At the r2SCAN meta-GGA level, tetragonal YNi₆Si₆ (No. 125) shows a shear modulus of 48 GPa and a Young's modulus of 131 GPa. According to r2SCAN meta-GGA, the (10-13) hexagonal BaIr₂O₆ surface (No. 193) has a surface energy of 0.85 J/m². According to r2SCAN meta-GGA, orthorhombic Co₂FeSi (No. 63) (ISPIN = 1) has a theoretical band gap of 0.00 eV. According to HSE06 hybrid DFT, orthorhombic LiMg₂Te₂I (No. 36) has a theoretical least direct gap of 3.60 eV and a theoretical band gap with spin-orbit coupling of 3.36 eV. According to r²SCAN+rVV10, the neutral Pb vacancy (V_Pb) in rhombohedral SrPbSe₂ (No. 166) (under lead-rich conditions) has a formation energy of 3.11 eV. At the r2SCAN meta-GGA level, the (0001) trigonal Pb₂Ti₁₂W₆N₂₁ surface (No. 147) shows a work function of 2.54 eV. At the HSE06 hybrid DFT level, monoclinic potassium dititanate (No. 12) shows a theoretical least direct gap of 5.19 eV, a density of 2.99 g/cm³ and an energy above competing phases of -15 meV/atom. At the r²SCAN+rVV10, against HSE06's band edges level, a H interstitial (Hᵢ) in triclinic In₂Ga₇AlAs₁₀ (No. 1) shows a defect's deepest level, from the nearer band edge of 0.57 eV, a defect's donor level, below the conduction-band bottom of 0.74 eV and a defect's acceptor level, above the valence-band top of 0.57 eV. At the a fit to the RPA's screening (on r²SCAN's bands) level, cubic Rb3Sb (Fm-3m) shows an inverse range of the screening of 1.05 Å⁻¹. According to r2SCAN meta-GGA, the (151) monoclinic Sc₅Ta₃N₁₀ surface (No. 12) has a surface energy of 1.13 J/m². According to r2SCAN meta-GGA, trigonal Dy₅Co(BO₃)₆ (No. 147) has a formation energy of -3.10 eV per atom. At the r2SCAN meta-GGA level, Mn9Al (P4/m) (remark: the magnetic order is undecided) shows a largest atomic moment of 3.70 μB, a magnetisation of 0.29 T and a size of the spin polarisation at Fermi level of 22 %. At the r2SCAN meta-GGA level, the (100) surface of CdZn3In2Al2As4S4 (P1) shows a surface energy of 0.35 J/m². According to r2SCAN meta-GGA, the (0001) trigonal NiPd₃ surface (No. 164) has a work function of 4.81 eV. According to r2SCAN meta-GGA, hexagonal InAs₃O₉ (No. 188) has a density of 3.60 g/cm³, an energy above competing phases of 45 meV/atom and a cohesive energy of 4.16 eV/atom. At the r2SCAN meta-GGA level, the (213) tetragonal Li₂CuVS₄ surface (No. 121) shows a surface energy of 0.35 J/m².